Simulation summary

surface of dried amorphous SiO2, with exposed Si atoms under strain and 1.4 free OH per square nanometre, C atom (in C9H17N2Zr; bonded to 3 H and N; one of 4 alike) of reacted ZrCp(NMe2)3 (split into C9H17N2Zr (on O) and C2H6N (on Si)), adsorption density 0.69 nm⁻²; r²SCAN ΔSCF on r²SCAN+rVV10 geometries (remark: not checked against measurements; one small patch, and a learned potential made the glass; the surface is metastable, as it has a lower form; other products may be lower); C 1s XPS peak shift on the binding-energy scale, referenced to the C site bonded to 3 H and N in the gas-phase ZrCp(NMe2)3 precursor: -0.02 eV; initial-state part of the C 1s shift (relative to C bonded to 3 H and N in gaseous ZrCp(NMe2)3): 0.69 eV